Crystal, Symmetry, Case, Functional, Remark, Result
zinc blende gallium arsenide, No. 216, "O-Ga pair (O_As–Ga_As), charge -1, atom: Ga with 4 Ga at 2.34 to 2.41 Å, part of the defect", r²SCAN, -, ground-state partial charge on gallium from Bader analysis -0.06 e; defect-induced change in the Bader charge on gallium -0.73 e
β-Si₃N₄(0001) surface with 6.0 NH₂/nm² and 6.0 NH/nm², -, "reaction N-H* + Ni(iPr-amd)2 → N-Ni(iPr-amd)* + HiPr-amd (first ligand exchange; iPr-amd = N,N'-diisopropylacetamidinato), periodic surface cell, 1.50 nm²", ωB97M-V//r²SCAN+rVV10, "r2SCAN+rVV10 missed its lab check on barriers; a higher saddle may lie on the way; a spin crossing wasn't calculated; the path ends above the lowest product, and the step's own rise may be far lower", effective energy barrier including the desorption step (largest climb from any state to any later state) 1.80 eV
amorphous In-Zn mixed oxide with a molar In-to-Zn ratio of 1:3, -, "O atom (neighbours Zn at 1.93 Å (which has 4 O), Zn at 1.98 Å (4 O), Zn at 2.03 Å (4 O), In at 2.25 Å (5 O)), no defects, quench #7, broadening = 1 eV, energy calibrated to expt. ZnO peak", r²SCAN with a full core hole, such values missed their lab check; a learned potential made the glass, "onset energy of the oxygen K-edge NEXAFS spectrum at the 0.25 Mb level 531.98 eV; O K-edge absorption centroid position in the 528–548 eV window 538.38 eV; O K-edge XANES peak energy (peak 1 of 4) 534.5 eV; position of the 2nd of 4 oxygen K-edge absorption peaks 536.3 eV; E_peak (O K-edge absorption, peak 3 of 4) 544.5 eV; energy position of peak 4 of 4 in the O K-edge X-ray absorption near-edge structure 547.2 eV"
the reaction Si2H6* + F* → SiH3SiH2* + HF* on Si-terminated PtSi(011) (axes b < a < c) precovered with 5.1 F per nm², -, 1.58 nm² cell, RPBE//rev-vdW-DF2, "it may split as it lands; the surface itself rearranges; only an estimate, as no saddle converged", barrier height from the separately adsorbed reactants 2.17 eV